Simulation summary

Calculations on CsAgO (I4/mmm) with HSE06 yield a heat of formation of -0.73 eV/atom.
With r2SCAN, we obtain for LiSc$_{16}$Co$_{24}$Ir$_7$ (C2/m) a heat of formation of -0.44 eV/atom.
With r2SCAN, we obtain for zincblende AlP (F-43m) a heat of formation of -0.75 eV/atom. Experimentally, AlP (F-43m) has a formation enthalpy of -167 kJ/mol (zinc blende, 298 K).
With HSE06+D3, we obtain for InAsS$_4$ (I-4) a heat of formation of -0.28 eV/atom.
Calculations on MgIn (Pm) (NSP calculation) with r2SCAN yield a heat of formation of -0.12 eV/atom.
Calculations on NaV3O7 (Pmmn) with r2SCAN yield a heat of formation of -2.55 eV/atom.
Calculations on Ni$_{12}$CuGe$_3$ (P4/mmm) with r2SCAN yield a heat of formation of -0.16 eV/atom.
With r2SCAN+rVV10, we obtain for CdBeTe2 (Pna21) a heat of formation of -0.47 eV/atom.
Calculations on alpha-Ti (P63/mmc) with r2SCAN yield a heat of formation of 0.02 eV/atom.
Calculations on In$_3$VO$_6$ (R-3) with r2SCAN+U yield a heat of formation of -2.05 eV/atom.
With HSE06+D3, we obtain for defect chalcopyrite ZnGa$_2$Te$_4$ a heat of formation of -0.44 eV/atom.
With r2SCAN+D4, we obtain for Bi2AsS2 (P-1) a heat of formation of -0.13 eV/atom.